Al2 Ge1 N4 Zn1 (Pmn2_1, #31) was studied in HSE06 with spin-orbit coupling where it matters, averaged at 300 K, over all directions, where its mean hole mass in HSE06 equals 1.76 mₑ.